First-principles data

Zr on Hf's site next to a vacancy of O in monoclinic HfO2 in P21/c (on the O site with 3 Hf neighbours at a mean 2.08 Å, net spin 0 μB at charge +2 and 1 μB at charge +1) was studied in DFT-HSE06 (remark: the host also self-traps holes; such energies were too low in their lab check), where its vertical emission energy if radiative (hole capture at charge +1) equals 2.38 eV and its vertical photoionization energy (hole release from charge +2) equals 4.80 eV.

Within DFT-HSE06, Hg on Si's site in alpha-quartz SiO2 in P3221 (net spin 1 μB at charge +1 and 0 μB at charge 0) (remark: it has rearranged away from the named sites; the same atoms are lower as another defect; such energies were too low in their lab check) is found to have a vertical emission energy if radiative (electron capture at charge +1) of 6.06 eV and a vertical photoionization energy (hole release from charge +1) of 1.77 eV.

Within DFT-r2SCAN, the C vacancy next to the C vacancy in 4H-SiC (C(h) and C(k) sites, total magnetization 1 μ_B (q = +3) and 0 μ_B (q = +2)) (remark: the pair isn't bound at some charges; such energies were too low in their lab check) is found to have a vertical emission energy if radiative (electron capture at charge +3) of 1.91 eV and a vertical photoionization energy (hole release from charge +3) of 0.70 eV.

Within HISS, interstitial Ti in β-Si3N4 in P63/m (net spin 2 μB at charge +2 and 3 μB at charge +1) (remark: such values missed their lab check) is found to have a vertical emission energy if radiative (electron capture at charge +2) of 2.72 eV, a vertical photoionization energy (electron release from charge +1) of 3.80 eV, a vertical emission energy if radiative (hole capture at charge +1) of 2.82 eV and a vertical photoionization energy (hole release from charge +2) of 3.91 eV.

Within HISS, Pt on Si's site in diamond cubic Si in Fd-3m (net spin 1 μB at charge +1 and 0 μB at charge 0) (remark: the spin is unsure; such values missed their lab check) is found to have a vertical emission energy if radiative (electron capture at charge +1) of 0.78 eV, a vertical photoionization energy (electron release from charge 0) of 1.15 eV, a vertical emission energy if radiative (hole capture at charge 0) of 0.27 eV and a vertical photoionization energy (hole release from charge +1) of 0.64 eV.